Simulation summary

formula, symmetry, system, functional, remark, calculated band gap E_g [eV], experimental value
AlCuHg2Te4, #31, -, DFT (r2SCAN), -, 0.48, -
CaRe2O8, C2/m, -, HSE06+D3(BJ), -, 5.50, -
GeSi5, #13, "(010) slab, 10.9 Å thick hydrogen-passivated film", HISS, -, 2.08, -
SrPbSe2, P4/mmm, -, vdW-DF3-opt2, -, 0.88, -
AuGa3Sc2, #156, "(11-20) slab, 10.8 Å thick layer", DFT (r2SCAN), -, 0.00, -
AgAl8Co6Ir, #221, -, PBEsol+DMFT, -, 0.00, -
CHf2Tl MAX phase, -, "(10-10) slab, 14.3 Å thick layer", hybrid DFT (HSE06), -, 0.00, -
AlIrMgRh, #216, -, HSE12s, -, 0.00, -
Mo2NiRu, #139, -, hybrid DFT (HSE06), -, 0.00, -
AlCuZr, #189, "(10-10) slab, 17.0 Å thick layer", hybrid DFT (HSE06), -, 0.00, -
As2BaIrRu, -, "(100) slab, thickness: approx. 8 Å", DFT-LDA, -, 0.00, -
Br4FeTl, #52, "(001) slab, 10.1 Å thick layer", hybrid DFT (HSE06), not the ground state, 2.93, -
BaISbSr, #160, "(11-20) slab, 7.3 Å thick layer", MS1, -, 1.02, -
Al3Hf3Pd2Rh, -, "(10-10) slab, thickness: approx. 12 Å, indexing: ordered cell, substitution: Ag for outermost Pd", DFT (r2SCAN), -, 0.00, -
La3Bi7, -, "(010) film, about 13 Å thick, with Sb for the outermost Bi", hybrid DFT (HSE06), -, 0.00, -
NiSb2, #205, -, r2SCAN+rVV10, -, 0.00, -
O4SiTi, #186, -, hybrid DFT (HSE06), -, 5.93, -
SbSc2, -, "(101) slab, ca. 7 Å thick, outermost scandium exchanged for yttrium", v2-sregTM, -, 0.00, -
MnPt6Zn5, #65, "(010) slab, 18.1 Å thick layer", hybrid DFT (HSE06), not the ground state, 0.00, -
BaIr2B2, I4/mmm, "(101) surface, 7.4 Å film", hybrid DFT (HSE06), -, 0.00, -
Ag3Al4Co4CuNi4, #71, -, hybrid DFT (HSE06), doubtful: it relaxed to a cell whose proportions differ from the given one's by over 8%, 0.00, -
CoPd2, C2/m, "(100) surface, 4.8 Å film", hybrid DFT (HSE06), -, 0.00, -
Hf4N4Ta, #87, "(001) slab, 4.5 Å thick layer", r2SCAN+SOC, -, 0.00, -
rock salt CeSb, -, "(110) slab, 11.1 Å thick layer", HISS, -, 0.00, "bulk CeSb (Fm-3m): band gap 0 eV (a metal, no gap)"